First-principles data

DFT-r2SCAN run on MgTaRh2 (space group Fm-3m, No. 225) finished: volume = 15.3 Å³ per atom
DFT-r2SCAN run on Ti2Ag (space group I4/mmm, No. 139), -2.25% axial strain along [001] at fixed cross-section finished: mean distance to the nearest neighbour = 2.805 Å, shortest distance from Ti to its first shell of neighbours = 2.772 Å, longest distance from Ti to its first shell of neighbours = 2.942 Å
DFT-HSE06 run on Y2GaAl4Si (space group Amm2, No. 38), biaxially strained by +1.5% in the (001) plane, cell otherwise fixed finished: density of states within about 0.2 eV of the Fermi level = 0.199 states/eV per atom, mean in-plane stress, positive in tension = 2.231 GPa
DFT (LDA) run on Al3SbAs2 (space group P-3m1, No. 164), P3m1 atomic arrangement with 33% mixed pairs finished: density of states within about 0.4 eV of the Fermi level = 0.332 states/eV per atom